Calculated properties

ordered GaTe0.5Se0.5, two-dimensional structure | PBE+D3 (remark: doubtful) | conduction band minimum below the vacuum level: 4.2 eV
4H-ZnS [P63mc], (11-20) surface, 5.7 Å film | PBE0 | conduction band minimum below the vacuum level: 2.6 eV [experiment: ZnS (zincblende, F-43m): electron affinity 3.9 eV]
BiTeI, substitutional Si on the Bi site in a sheet, under +0.75% of biaxial strain in its plane, 8.33% Si | DFT-HSE06 (remark: doubtful) | conduction band minimum below the vacuum level: 4.8 eV
ordered In0.5Ga0.5N [Cm], (010) facet, 15.1 Å film | DFT-PBEsol | conduction band minimum below the vacuum level: 4.8 eV
Ta2O5 [Pmmn], (100) facet, 5.8 Å film | DFT-PBEsol | conduction band minimum below the vacuum level: 3.8 eV [experiment: Ta2O5 (phase not stated): electron affinity 3.3 eV]
WPBr, two-dimensional structure | DFT-PBEsol (remark: doubtful) | conduction band minimum below the vacuum level: 2.8 eV
Ga2AlP3 [P3m1], (11-20) facet, 3.9 Å film | WC | conduction band minimum below the vacuum level: 3.6 eV
TiS3 [P21/m], sheet, 1 layer | rVV10 | conduction band minimum below the vacuum level: 5.2 eV
Si2CGe [Cm], (010) surface, 8.5 Å film | RPBE | conduction band minimum below the vacuum level: 4.6 eV
ordered Hf0.5Zr0.5O2 [P21/m], (010) facet, 5.4 Å film | DFT (LDA) | conduction band minimum below the vacuum level: 3.0 eV
Cs2Se3 [Cmc21], (100) surface, 12.2 Å film | PW91 | conduction band minimum below the vacuum level: 3.6 eV
As2Se3 [R-3m], two-dimensional structure, 3 layers | HSE06+D3(BJ) | conduction band minimum below the vacuum level: 4.6 eV